* Si dangling bond backed by two O and one Si near the SiO2/Si(111) interface, 1.4 Å into the amorphous SiO2 from interface 1, total charge 0, reaction: Si-H + H2O → Si-OH + H2: r²SCAN (remark: one path at one site in one model; not checked against measurements) energy of the initial state with respect to a lone neutral passivated site and a free H2O molecule -0.14 eV, transition-state energy relative to the isolated neutral passivated site and gas-phase H2O 1.44 eV, energy of the reaction end point, taking the isolated charge-neutral passivated site plus H2O(g) as zero -0.71 eV